Computed values

| compound | space group | method | remark | result |
|---|---|---|---|---|
| Ta3Ti5Ra3LiO21 | #36 | HSE06 hybrid DFT | - | calculated least direct gap 3.79 eV |
| NiMgGe2O6 | #15 | Boltzmann equation in the hybrid HSE06 | without scattering by spins | ratio of the best direction's lattice thermal conductivity to the worst's at 300 K by the Boltzmann equation in HSE06 1.91; lattice thermal conductivity in its worst direction at 300 K by the Boltzmann equation in HSE06 8.94 W/(m K); mean lattice thermal conductivity in HSE06 at 300 K 11.72 W/(m K) |
| AgBTe2 | I-42d | r2SCAN meta-GGA | - | lattice thermal conductivity along a at 300 K by the Boltzmann equation in r2SCAN 1.54 W/(m K); lattice thermal conductivity along b at 300 K by the Boltzmann equation in r2SCAN 1.54 W/(m K); lattice thermal conductivity along c at 300 K by the Boltzmann equation in r2SCAN 1.22 W/(m K); free path beyond which half of the heat is carried at 300 K by the Boltzmann equation in r2SCAN 19.4 nm; mean lattice thermal conductivity with one isotope of each element at 300 K by the Boltzmann equation in r2SCAN 1.47 W/(m K); share of the heat-carrying phonons' scattering that is by four-phonon collisions at 300 K by the Boltzmann equation in r2SCAN 16.5 % |
| Ta12WO33 | C2 | r²SCAN+rVV10 | - | net magnetic moment 0.0 μB per atom |
| Al2Ge2O7 | #15 | r²SCAN0 | - | calculated band gap 7.0 eV |
| SnInTe | #166 | r2SCAN meta-GGA | - | density 5.39 g/cm³; energy above competing phases 14 meV/atom; cohesive energy 2.95 eV/atom |
| Sc4SbTe3 | P63/mmc | r²SCAN+D4 | - | shear modulus 41 GPa; Young's modulus 103 GPa |
| Zn(N3)2 | C2 | r2SCAN meta-GGA | - | net magnetic moment 0.0 μB per atom |
| B2 TiRu | Pm-3m | r2SCAN meta-GGA | - | shear modulus 118 GPa; Young's modulus 303 GPa |
| Sn3PbO8 | #71 | r2SCAN meta-GGA | - | formation energy -1.6 eV per atom |
| zircon thorium orthogermanate | - | r²SCAN's bands fitted to HSE06's (with spin-orbit coupling) | - | band gap of the bands used, in HSE06 with spin-orbit coupling 5.73 eV |
| Rh3Se8 | #148 | isotropic Eliashberg theory in r²SCAN | - | superconducting temperature by isotropic Eliashberg theory 0.0 K |